1. Co9 La1 Y2 [#166]: r2SCAN average Bader volume per La atom 19.6 Å^3, average Bader volume per Y atom 14.6 Å^3, average Bader volume per Co atom 14.7 Å^3
2. Ba2Pd4AgGa3 [P-4m2]: r2SCAN NN Pd–Ga separation 2.55 angstrom, NN Pd–Ag separation 2.71 angstrom, NN Ba–Pd separation 3.41 angstrom